1. Cs<sub>4</sub>RbCuO<sub>2</sub>Te (space group No. 123), [110]–[001] shear strain: +3.38%: GW (G0W0 from r2SCAN) theoretical smallest valence-to-conduction band gap at the same k-point 1.724 eV
2. Zn3Al (space group R-3m), on the lattice of Au3Al: PBEsol ħω_p (directional average) 9.891 eV, bare in-plane plasma frequency ω<sub>p</sub>,ab 10.47 eV, c-axis unscreened plasma energy 8.615 eV, direction-averaged resistivity scaling figure of merit (ρ<sub>0λ</sub>) 7.062 10⁻¹⁶ Ω m², basal-plane ρλ 6.469 10⁻¹⁶ Ω m², ρλ figure of merit for c-axis transport 8.649 10⁻¹⁶ Ω m²
3. In<sub>6</sub>BiSb<sub>2</sub>Te<sub>2</sub>Se (space group No. 12): PET-MAD-S 1.6 (machine-learned potential) V/N 29 A^3/atom
4. Cd<sub>4</sub>ZnSe<sub>2</sub>Te<sub>3</sub> (space group No. 160): PET-OMat-S (machine-learned potential) (remark: without LO-TO splitting) highest optical phonon frequency at Γ 182 cm⁻¹
5. BaSrAl<sub>2</sub>Ga<sub>2</sub>O<sub>8</sub> (space group No. 147), -0.5% (0001) biaxial strain: r2SCAN (remark: without LO-TO splitting) highest optical phonon frequency at Γ 906 cm⁻¹
6. Ca<sub>3</sub>Si<sub>5</sub> (space group No. 189): HSE06 C33 99.11 GPa, C44 38.01 GPa, Poisson's ratio ν<sub>H</sub> in the Hill approximation 0.189, polycrystalline longitudinal elastic wave velocity v<sub>l</sub> 6.655 km s⁻¹, speed of sound (shear waves, polycrystal) 4.120 km s⁻¹, Debye temperature from elastic constants 480.6 K
7. RhIr2 (space group I4/mmm): r2SCAN phonon-limited basal-plane resistivity at 300 K 5.245 μΩ cm, ρ<sub>c</sub> (phonon-limited, 300 K) 6.323 μΩ cm, λ 0.403, electron MFP at 300 K 8.287 nm
8. CsRbLi<sub>2</sub>HfSe<sub>4</sub> (space group No. 3): HSE06 theoretical bandgap energy 3.5 eV
9. CaVZnF<sub>6</sub> (space group No. 149), +3.6% (0001) biaxial strain: LDA+U theoretical bandgap energy 1.7 eV
10. TiNbAgAl<sub>5</sub> (space group No. 123), cell parameters taken from TiNbCuAl<sub>5</sub>: r2SCAN average nearest-neighbour interatomic distance 2.687 Å, average nearest-neighbor distance at the 12-coordinate Ag site 2.803 Å
11. ZnAl<sub>2</sub>SnO<sub>6</sub> (space group No. 164), +2.4% (0001) biaxial strain: rev-vdW-DF2 wavenumber of the lowest-lying optical phonon at the Brillouin zone centre (negative if imaginary) 55.74 cm⁻¹
12. Hf<sub>2</sub>Nb<sub>2</sub>C<sub>3</sub>N (space group No. 47): PBEsol (remark: without LO-TO splitting) highest optical phonon frequency at Γ 698 cm⁻¹
13. Ta<sub>5</sub>NbN<sub>6</sub> (space group No. 174): PET-OMAD-S (machine-learned potential) incompressibility 290 GPa
14. BaY<sub>2</sub>O<sub>4</sub> (space group No. 63): SCAN+rVV10 (remark: doubtful: it includes the strain energy of another functional's geometry) ΔE<sub>f</sub> -3.7 eV atom⁻¹
15. MgHg<sub>4</sub>Se<sub>4</sub>Te (space group No. 119): HISS electron effective mass 0.06 m0
16. Ca2PdSi (space group Amm2): HSE06 (remark: doubtful: it includes the strain energy of another functional's geometry) ΔE<sub>f</sub> -0.7 eV atom⁻¹
17. Sn3Ge2S10 (space group P-3m1), -1.6% biaxial strain in the (0001) plane: r2SCAN+rVV10 strain energy 6.333 meV/atom, mean in-plane stress σ<sub>∥</sub> (positive = tensile) -2.998 GPa
18. ZrTi<sub>2</sub>Ag (space group No. 123): LDA mean density of states in a window of roughly ±0.2 eV centred on E<sub>F</sub> 0.851 states/eV per atom, average electron speed at the Fermi level 2.527 10⁵ m/s
19. HfSnO<sub>4</sub> (space group No. 13): r2SCAN (remark: without LO-TO splitting) highest optical phonon frequency at Γ 782 cm⁻¹
20. ThCr2Si2-type SrCo<sub>2</sub>Si<sub>2</sub>, +1% (001) biaxial strain: r2SCAN mean density of states in a window of roughly ±0.2 eV centred on E<sub>F</sub> 0.401 states/eV per atom, strain energy 2.275 meV/atom, mean in-plane stress σ<sub>∥</sub> (positive = tensile) 2.090 GPa
21. In<sub>4</sub>Al<sub>2</sub>PAs<sub>5</sub> (space group No. 156): r2SCAN+rVV10 V/N 26 A^3/atom
22. Sr<sub>2</sub>ZnO<sub>2</sub>Br<sub>2</sub> (space group No. 12), cell parameters taken from Sr<sub>2</sub>ZnO<sub>2</sub>I<sub>2</sub>: r2SCAN average nearest-neighbour interatomic distance 2.427 Å, average nearest-neighbor distance at the 5-coordinate Br site 3.376 Å
23. Ba<sub>2</sub>InO<sub>3</sub>Br (space group No. 129): r2SCAN ΔE<sub>f</sub> -2.5 eV atom⁻¹
24. Zn<sub>2</sub>Si<sub>2</sub>PSb<sub>3</sub> (space group No. 5): r2SCAN V/N 25 A^3/atom
25. InSiS<sub>3</sub> (space group No. 162), +1% biaxial strain in (0001), no Poisson relaxation: DD-r2SCANH theoretical smallest valence-to-conduction band gap at the same k-point 3.299 eV
26. GeSi<sub>5</sub> (space group No. 36): GFN1-xTB (tight binding) V/N 24 A^3/atom
27. AgCuZnSiTeSe<sub>3</sub> (space group No. 1): PBEsol direction-averaged hole mass m<sub>h</sub> (harmonic mean) 0.235 m0, polycrystalline shear modulus in the Voigt-Reuss-Hill approximation 22.76 GPa, Hill Young's modulus E<sub>H</sub> 60.89 GPa, highest zone-center phonon frequency of the computed cell 369.7 cm⁻¹, mixing energy relative to AgCuZnSiSe<sub>4</sub> and AgCuZnSiTe<sub>4</sub> in the I-4 structure 10.42 meV/atom, Poisson's ratio ν<sub>H</sub> in the Hill approximation 0.338
28. Mg2ZnTe3 (space group P-3m1): SCAN (remark: doubtful: it includes the strain energy of another functional's geometry) ΔE<sub>f</sub> -0.6 eV atom⁻¹
29. Y<sub>2</sub>PdSi (space group No. 38): PET-OMAD-S (machine-learned potential) wavenumber of the lowest-lying optical phonon at the Brillouin zone centre (negative if imaginary) 118.8 cm⁻¹
30. tetragonal SnYAs2 (space group P4/mmm, no. 123): PBEsol (remark: doubtful) mean density of states in a window of roughly ±0.4 eV centred on E<sub>F</sub> 0.340 states/eV per atom
31. Al<sub>5</sub>P<sub>4</sub>As (space group No. 82), at 0.5 gigapascals: PBEsol V/N 21 A^3/atom
32. 1T-HfS<sub>2</sub>, -1.5% strain applied along the [11-20] axis: QSGW theoretical bandgap energy 2.2 eV; vs experiment: HfS2 (P-3m1): band gap = 1.96 eV (n-type)